Computed values

| Compound | Symmetry | Functional | Remark | Result |
|---|---|---|---|---|
| tetragonal SrCuSF | P4/nmm | DFT-r2SCAN | - | ρ 5.01 g/cm^3; decomposition energy ΔE_d (compound minus competing phases) -17 meV per atom; cohesive energy (E_coh) 4.68 eV atom⁻¹ |
| bcc Li(100)/cubic CaO(100) interface, lattice match 2 | - | r2SCAN+rVV10 | this method failed a lab check: work of separation | work of separation 0.794 J/m² |
| trigonal Ti4GaC5 | P3m1 | DFT-r2SCAN | - | modulus of elasticity in shear 118 GPa; modulus of elasticity 303 GPa |
| Ru on ZnS(001) | - | r2SCAN with HSE06 band edges | this method failed a lab check: a barrier's change between two contacts on one III–V crystal; this method failed a lab check: a barrier's change between two nitrides or other such compounds on Si or Ge | n-SBH 1.37 eV; p-SBH 1.99 eV |
| pyrite-type PdAs2(100)/cubic BaSnO3(100) interface | - | r2SCAN+rVV10 | - | minimum atom–atom distance between film and substrate 1.84 Å; interface dipole Δ 1.09 eV |
| orthorhombic Sr2Si(100)/SiO2(001) (I-42d) interface | - | r2SCAN+rVV10 | - | minimum atom–atom distance between film and substrate 2.25 Å |
| hexagonal NiSb(0001)/zircon-type CaCrO4(110) interface | - | r2SCAN+rVV10 | - | minimum atom–atom distance between film and substrate 1.80 Å; interface dipole Δ -0.754 eV |
| cubic NaF(100)/cubic MnS(100) interface | - | r2SCAN+rVV10 | - | work of separation 0.292 J/m²; minimum atom–atom distance between film and substrate 2.73 Å; interface dipole Δ -1.08 eV |
| cubic Zr6Al2O | Fm-3m | DFT-r2SCAN | the crystal is unstable | exothermicity of the reaction with Mg(s) 1.48 eV per Mg atom |
| monoclinic KBeAs | C2/m | DFT-HSE06 | - | calculated smallest direct gap 2.26 eV; calculated band gap including spin-orbit coupling 2.21 eV |
| fluorite CaF2(111)/monoclinic BiO2(111) interface | - | r2SCAN+rVV10 | - | work of separation 1.10 J/m²; minimum atom–atom distance between film and substrate 2.30 Å; interface dipole Δ -0.820 eV |
| cubic LiBr(110)/rhombohedral KPrO2(10-14) heterointerface | - | r2SCAN+rVV10 with HSE06 band edges | 4f levels left out | valence-band edge of LiBr above that of KPrO2 -1.04 eV; conduction-band edge of LiBr above that of KPrO2 0.0722 eV |
| β-PbF2(110)/cubic SnF3(110) interface, lattice match 2 | - | r2SCAN+rVV10 | - | work of separation 0.653 J/m²; minimum atom–atom distance between film and substrate 2.11 Å; interface dipole Δ -1.69 eV |
| zinc-blende AlSb(110)/trigonal CaMg2N2(0001) interface | - | r2SCAN+rVV10 | - | work of separation 0.841 J/m²; minimum atom–atom distance between film and substrate 1.86 Å; interface dipole Δ 1.69 eV |
| tetragonal Ta2FeCoSb2 | P-4m2 | DFT-r2SCAN | the magnetic order is undecided | net magnetization 0.09 μB per atom |
| In0.3125Ga0.6875As0.75Sb0.25/In0.0625Al0.5Ga0.4375As0.375Sb0.625 on InP(001) | - | HSE06 + spin-orbit coupling | - | conduction-band edge of In0.0625Al0.5Ga0.4375As0.375Sb0.625 above that of In0.3125Ga0.6875As0.75Sb0.25 0.838 eV; valence-band edge of In0.3125Ga0.6875As0.75Sb0.25 above that of In0.0625Al0.5Ga0.4375As0.375Sb0.625 -0.0415 eV; calculated E_g(In0.3125Ga0.6875As0.75Sb0.25) 0.495 eV; calculated E_g(In0.0625Al0.5Ga0.4375As0.375Sb0.625) 1.29 eV |